Task: estimate the HSE06 (CP2K, on a learned potential's structure, auxiliary basis: admm-tz2p, mesh: 2, mesh basis: TZV2P) result for the Si⁰–Si²⁺–O migration pathway for carbon at the interface of (001)-oriented silicon with SiO2 (model B, entry 38: Si–Si = 2.33 Å, Si–O–Si = 147°).
Answer: hopping barrier 2.80 eV

Task: estimate the HSE06 (VASP, on a learned potential's structure, mesh: 2) result for B hopping along O-Si⁴⁺-O in amorphous SiO2 with an oxygen vacancy (around 126: Si-O-Si 162° and 131°).
Answer: hopping barrier 2.14 eV

Q: What does HSE06 give for Si hopping along Si²⁺-O-Si⁴⁺ at a Si(110)/SiO2 interface, model A (across 27: Si-O-Si 149°)?
A: The hopping barrier is 2.17 eV.

Task: estimate the r²SCAN (VASP, relaxed, force limit: 0.015) result for the oxygen atom moving along the Si⁴⁺–O–Si⁴⁺ linkage of the amorphous SiO2 network (structural model C, across 14, Si–O–Si bridging angle of 127°).
Answer: hopping barrier 1.11 eV

Task: estimate the r²SCAN (VASP, on a learned potential's structure) result for S migration along Si¹⁺–O–Si⁴⁺ at the Si(110)/SiO2 interface (model A, crossing 28, Si–O–Si angle 150°).
Answer: hopping barrier 1.73 eV